First-principles data

- interstitial H near the interface of amorphous Al2O3 on amorphous InGa3Zn2O8, 6.4 Å into the amorphous InGa3Zn2O8 from interface 1, bonded to 1 O at charge +1, bonded to 2 Zn at charge -1: TASK (remark: one site in one model; shallow levels aren't counted) stable charge state at the a-InGa3Zn2O8 VBM 1 e, q(E_F = E_CBM), a-InGa3Zn2O8 -1 e